* CoNi2Si6 [Immm, #71]: DFT (PBE) (remark: doubtful: it includes the strain energy of another functional's geometry) formation energy -0.37 eV/atom
* HfN2Zr [P-6m2, #187]: PET-MAD-S 1.6 (machine-learned potential) formation energy -1.94 eV/atom
* Ce2Cu5Ni5 [Amm2, #38]: DFT (PBE) formation energy -0.26 eV/atom
* Co4GeHfSi3Zr [Amm2, #38]: DFT (PBE) formation energy -0.70 eV/atom
* AlAs6Ga2In3 [P1, #1]: DFT (PBE) formation energy -0.32 eV/atom
* S5Te3V2W2 [Cm, #8]: PBE+D3(BJ) formation energy -0.66 eV/atom
* GaSe4V [I-4, #82]: r2SCAN meta-GGA formation energy -0.58 eV/atom
* C2HfSi [R3m, #160]: rev-vdW-DF2 (remark: doubtful: it includes the strain energy of another functional's geometry) formation energy -0.10 eV/atom
* scheelite-type zirconium silicate: MACE-MPA-0 (machine-learned potential) formation energy -3.20 eV/atom; vs expt.: ZrSiO4 (zircon, I41/amd): formation enthalpy -2023.8 kJ/mol (298 K)
* KNO3 [R3m]: DFT (PBE) formation energy -1.02 eV/atom; vs expt.: KNO3 (Pnma): formation enthalpy -494.63 kJ/mol (298.15 K)
* AlGaIn2N4 [Pm, #6]: DFT (PBEsol) (remark: doubtful: it includes the strain energy of another functional's geometry) formation energy -0.43 eV/atom
* Ge2IrNi [Pmn21, #31]: SevenNet-l3i5 (machine-learned potential) formation energy -0.35 eV/atom